First-principles data

Mn-Co-Pd-Ni compound MnCoPd<sub>2</sub>Ni<sub>8</sub> [I4mm, #107] by MACE-MPA-0 (machine-learned potential) → heat of formation 0.01 eV atom⁻¹
Al<sub>6</sub>N<sub>3</sub>P<sub>2</sub>As [Pm, #6], neutral point defect Vac<sub>Al</sub> (site 6 of 6), 24-atom cell, from the pure elements by DFT-LDA (remark: doubtful: it includes the strain energy of another functional's geometry) → defect formation enthalpy ΔH<sub>f</sub> 3.00 eV
PtSSe [Cm, #8], atomically thin sheet, 1 layer by HSE06+D3 → avg. NN distance r<sub>NN</sub> 2.408 Å, thickness between the outermost atoms 2.822 Å, lattice parameter along the a axis 3.588 Å, lattice parameter b 18.64 Å
SrYCuSeTe<sub>2</sub> [Cmcm, #63] by PET-OMat-S+D3(BJ) (machine-learned potential) → B<sub>0</sub> 50 GPa
calcium nickel oxide (CaNi<sub>4</sub>O<sub>8</sub>) [R-3m, #166] by BEEF-vdW → density of states within about 0.4 eV of the Fermi energy 0.586 states/eV per atom, spin polarization P close to the Fermi level 34.22 %, largest on-site spin moment 1.270 Bohr magnetons
Zr6C3O2 [C2/m], (110) surface, 4.7 Å film by r²SCAN → avg. NN distance r<sub>NN</sub> 2.164 Å, film thickness (nucleus to nucleus) 3.567 Å, minimum atomic pair distance r<sub>min</sub> 2.125 Å
iridium silicide (Ir<sub>3</sub>Si<sub>2</sub>) [P-3m1, #164], point defect Mn<sub>Ir</sub> (11-fold site), 1 in 18 by DFT-LDA (remark: doubtful: it includes the strain energy of another functional's geometry) → substitution energy E<sub>sub</sub> 1.38 eV
indium monosulfide [Pnnm, #58], point defect I<sub>S</sub>, 1 in 16 by PET-OMat-S (machine-learned potential) (remark: doubtful: it relaxed to a cell whose proportions differ from the given one's by over 8%) → substitution energy E<sub>sub</sub> 0.63 eV
Ni<sub>6</sub>SbTe<sub>2</sub> [I4mm, #107], (100) slab, 3.8 Å film by GGA-PBEsol → WF 4.55 eV
PdCu4Au2 [P-4m2] by BLYP → density of states within about 0.4 eV of the Fermi energy 0.262 states/eV per atom
Ti-Ru-Ni-Al compound Ti<sub>2</sub>Ru<sub>3</sub>Ni<sub>2</sub>Al<sub>3</sub> [C2/m, #12] by MACE-MPA-0 (machine-learned potential) → B<sub>0</sub> 189 GPa
Rb<sub>2</sub>PdF<sub>3</sub>Cl [Amm2, #38], (110) slab, 5.3 Å film by vdW-DF3-opt1 → calculated energy band gap 1.56 eV
Ti-In compound Ti<sub>3</sub>In [Pm-3m, #221], (111) slab, 4.7 Å film by GGA-PBEsol → WF 4.34 eV
K<sub>2</sub>MgGeSe<sub>4</sub>, slab cut parallel to the (100) plane, about 12 Å thick (on the ordered crystal's own axes), with S for the outermost Se by HSE → ionization potential 6.39 eV
Ti2Mo4Si5 [C2/c], Al substituting for Si (next to 6 Mo, 3 Si and 1 Ti), 1 in 20 by GGA-PBEsol (remark: doubtful: it relaxed to a cell whose proportions differ from the given one's by over 8%) → density of states within about 0.4 eV of the Fermi energy 0.622 states/eV per atom
LiScPdGe [F-43m] by PET-OMat-S (machine-learned potential) → modulus of rigidity (Hill average) 45.84 GPa, Hill Young's modulus E<sub>H</sub> 119.2 GPa, single-crystal elastic constant C11 127.5 GPa, single-crystal elastic constant C12 85.65 GPa, single-crystal elastic constant C44 76.93 GPa, Poisson's ratio from the Hill-averaged bulk and shear moduli 0.300
BaGaAl [P-6m2], (11-20) surface, 8.9 Å film by HSE (remark: doubtful) → density of states within about 0.2 eV of the Fermi energy 0.392 states/eV per atom
Y-Pd-Sn compound YPd<sub>2</sub>Sn [P6<sub>3</sub>/mmc, #194], (10-10) slab, 3.9 Å film by HISS → WF 3.50 eV
Mg-Au compound Mg<sub>2</sub>Au<sub>9</sub> [C2/m, #12], (001) slab, 18.7 Å film by MS1 → WF 4.88 eV
tantalum tungsten carbide (TaWC) [P-3m1, #164], neutral point defect Vac<sub>C</sub> (next to 6 W), 48-atom cell, from the pure elements by r²SCAN → defect formation enthalpy ΔH<sub>f</sub> 0.47 eV
Co-Ni compound Co<sub>5</sub>Ni<sub>2</sub>, slab cut parallel to the (001) plane, about 11 Å thick ({210} on the underlying cubic axes) by r²SCAN → net spin moment 1.55 μB per atom
MgZn3C4N8 [C2] by PET-OMat-S (machine-learned potential) → shear sound speed (polycrystalline) 2.665 km s⁻¹, elastic Debye temperature θ<sub>D</sub> 372.6 K
Sr2Ba3CdPb2Te8 [C2/m] by r²SCAN → heat of formation -1.42 eV atom⁻¹
Sn<sub>4</sub>GeSSe<sub>9</sub> [Cm, #8] by PET-MAD-S 1.6+D3(BJ) (machine-learned potential) → softest optical mode frequency at q = 0 (negative if unstable) 41.17 cm^-1